With r²SCAN, we obtain for intermetallic Sr3Cu2Zn4 (C2/m) an ε2^inter(3 eV) of 5.6 and an ε2^inter(5 eV) of 2.9.
With HSE, we obtain for C12H11Cl2N5O2 (P-1) a theoretical smallest direct gap of 3.96 eV and a theoretical band gap with SOC of 3.83 eV.